First-principles data

Cs2ZnSnTe4 (space group I-42m, no. 121); QSGW with the vertex; band gap by QSGW with the vertex 2.35 eV; least direct gap by QSGW with the vertex 2.80 eV